DFT results

At the rev-vdW-DF2 level, Zn_2 on clean monoclinic HfO2(-111) (most stable structure located, not reacted with the substrate) (remark: the same calculation in r2SCAN+rVV10 missed its lab check) shows a binding energy per atom relative to isolated adatoms (positive = bound) of 0.02 eV, a dissociation energy for loss of one atom as an isolated adatom of 0.05 eV, a formation energy per atom relative to the bulk metal of 0.82 eV and a per-atom atomization energy of the supported cluster, to free atoms and the bare surface of 0.28 eV.
According to r²SCAN+rVV10, the reaction C3H9OSi* + H2O → C3H10OSi + OH* at a full inhibitor layer of (dimethylamino)trimethylsilane (bound by SiMe3(NMe2) + H* → SiC3H9* + C2H7N; 2.7 per nm²) on OH-terminated amorphous Al2O3 (7.2 OH nm⁻²) (lateral cell area: 1.11 nm²) (remark: one patch of a glass that a learned potential made; other bonds change too; the slab has a lower form) has a bond distance of the new O-Al bond in the final state of 1.72 angstrom.
According to r²SCAN+rVV10, a free-standing (100) film of 6 cation layers cut from polar orthorhombic (Pca21) ZrO2 (polar axis c, with 2 H2O taken up on each face per 26 Å² cell) (remark: not checked against measurements; sensitive to the arrangement of H; the k-mesh can miss a band edge) has an E_vac − E_VBM averaged over both surfaces of 6.40 eV, an electron affinity referenced to the mean vacuum level of the two surfaces of 1.85 eV and a theoretical E_gap (counting any surface states) of 4.56 eV.
According to transition-state theory on ωB97M(2)//PBE0-D3(BJ), the gas-phase reaction BiH2(vinyl) → BiH + C2H4 (remark: not checked against measurements; the products need a change of spin) has a log10 k_uni (s⁻¹) in the high-pressure limit at 200 °C of -0.5, a log10 k_uni (s⁻¹) in the high-pressure limit at 300 °C of 1.9 and a log10 k_uni (s⁻¹) in the high-pressure limit at 400 °C of 3.6.
At the r²SCAN with half a core hole level, an O atom (neighbours Zn at 1.90 Å (which has 4 O), In at 2.10 Å (6 O), In at 2.21 Å (6 O)) in a-In–Ga–Zn–O with cation ratio In:Ga:Zn = 1:1:2 (defect-free, melt-quenched sample 1, broadened by 1 eV, energy scale aligned to the experimental peak of ZnO) (remark: such values missed their lab check; a learned potential made the glass) shows an O K-edge XANES onset energy at σ = 0.25 Mb of 530.92 eV, an E_centroid (O K-edge XAS, 528–548 eV) of 538.23 eV, an O K-edge XAS peak position (1st of 3 peaks) of 533.6 eV, an O K-edge XAS peak position (peak 2 of 3) of 537.7 eV and an energy position of peak 3 of 3 in the O K-edge absorption spectrum of 545.4 eV.
According to RPBE//rev-vdW-DF2, surface-bound Si3H8 on (210)-oriented HfSi (silicon termination, axial lengths b < c < a) (remark: the same calculation in rev-vdW-DF2 missed its lab check on binding energies; an adsorbate has partly split) has an adsorption Gibbs free energy ΔG_ads(T, p) at T = 200 °C and p = 10 Pa, harmonic approximation of 0.48 eV, an adsorption Gibbs free energy ΔG_ads(T, p) at T = 300 °C and p = 10 Pa, harmonic approximation of 0.80 eV and an adsorption Gibbs free energy ΔG_ads(T, p) at T = 400 °C and p = 10 Pa, harmonic approximation of 1.11 eV.
According to optB88-vdW//rev-vdW-DF2, the reaction (CH3)3CN* → CH3C(CH2)(CH3)N* + H* on W(110) (remark: not checked against measurements) has a reaction energy E_rxn, non-interacting separate adsorbates of -0.18 eV.
According to DLPNO-CCSD(T)/CBS//B3LYP-D4 plus ωB97M-V/SMD solvation, Si-N bond breaking by acid hydrolysis (H3O⁺ in water, Si3N4 cluster model Si(NH2)2F-NH2) (explicit solvation by 3 further H2O, 1 mol dm⁻³ etchant, by an associative mechanism) (remark: this method missed its lab check; the change with temperature is unreliable; ωB97M-V's Si-N barriers are far below those from measured etch rates) has a log10 of the Eyring rate constant per bond (s⁻¹) at 80 °C and 1 M etchant of 4.7 and a log10 of the Eyring rate constant per bond (s⁻¹) at 160 °C and 1 M etchant of 5.9.